We ran transition-state theory on optB88-vdW//r²SCAN+rVV10 on the reaction BuSH → SBu* + H* (by S-H scission, opening one of the surface's Si-O bonds; BuSH = butanethiol) on methylated a-SiO$_2$ (SiOCH model) with 2.8 Si-CH$_3$ and 1.4 OH per nm² (at a gas pressure of 10 Pa, in a 1.45 nm² simulation cell) (remark: r2SCAN+rVV10 missed its lab check on sticking probabilities; one patch of a glass that a learned potential made; the slab may have a lower form) and found that its Arrhenius activation energy of the reaction from the adsorbed state at 250 °C is 1.42 eV, its log10 of the forward rate constant from the adsorbed state (s⁻¹) at 250 °C is -2.1, its log10 of the rate constant of the reverse reaction in s⁻¹ at 250 °C is 4.5 and its log10 of the forward rate per site in s⁻¹ at 250 °C, ignoring the reverse reaction is -6.4.